At the r2SCAN+rVV10//rev-vdW-DF2 level, O2* on Cl-precovered Rh(211), 5.6 Cl nm⁻² (supercell area of 1.07 nm²) (remark: the same calculation in rev-vdW-DF2 missed its lab check on clean surfaces; an adsorbed state may be short-lived; the slab's lower magnetic state isn't used) shows an adsorption energy E_ads (negative = bound) of -1.11 eV.

At the RPBE-D3//r2SCAN+rVV10 level, acetic acid adsorbed on Ge(111), with one Cl on each top Ge atom (adsorbed without dissociation, 0.80/nm²) (remark: not checked against measurements) shows an adsorption energy (negative if bound) of -0.21 eV.

At the RPBE//rev-vdW-DF2 level, Al(CH3CH(CH2)CH3)2Cl adsorbed on Al/Cu-terminated θ-CuAl2(101) (remark: the same calculation in rev-vdW-DF2 missed its lab check) shows an adsorption energy E_ads (negative = bound) of -0.22 eV and a ΔE_form (ref. Al(s), CH4(g), HCl(g), H2(g)) of 5.03 eV.

According to optB88-vdW//rev-vdW-DF2, SiH4 on Si-terminated NiSi2(111) with a preadsorbed PF3 density of 1.7 × 10¹⁴ cm⁻² (supercell area of 1.15 nm²) (remark: the same calculation in rev-vdW-DF2 missed its lab check on clean surfaces) has an adsorption energy E_ads (negative = bound) of -0.31 eV and a change in adsorbate binding energy from the clean surface (positive = weakened, negative = strengthened) of -0.05 eV.